DFT results

Calculations on the reaction C2H4(g) → C2H4* (addition to dangling bonds; one C atom bonds to each site) at the two atoms of the upper terrace's last dimer (bare Si and bare Si) on rebonded SB steps on clean Si(001)-(2×1) (4.73 nm² cell) with r2SCAN+rVV10 (remark: not checked against measurements; the steps were kept buckled, though a level form with spins is lower in some methods) yield a precursor-state adsorption energy before reaction (negative = bound) of -0.63 eV and a reaction energy from separated reactants to product of -2.29 eV.